First-principles data

crystal; symmetry; system; theory; result
CuPtCa2P2; #187; -; r2SCAN+rVV10, for the best-conducting or the mean polarisation; lowest plasmon energy for the electric field along the most conductive direction or averaged over directions 1.01 eV
Cs5LaTe8; I-4; -; r2SCAN+rVV10; ΔHf -1.1 eV per atom
CaHI; P4/nmm; -; a calculation of effective masses (r2SCAN on HSE06+D3's structure, without spin-orbit coupling); "mh* along the lightest direction 0.30 m_e; maximum eigenvalue of the hole effective-mass tensor 1.80 m_e; vertical energy spacing from the valence band edge to the next band below 0.58 eV; minimum energy separation to the next conduction band for states near the CBM 0.00 eV; smallest separation ΔE_min to the next band for near-edge hole states 0.48 eV"
sulvanite-type VCu3Te4; #215; temperature: 300, carriers: electrons, doping: 19; r2SCAN; "deformation potential Ξ of the conduction band 1.3 eV; electronic relative permittivity εel provided to AMSET 10.1; low-frequency dielectric constant used as input to AMSET 10.9; effective polar phonon frequency in energy units 13 meV; longitudinal modulus CL as entered in AMSET 61 GPa"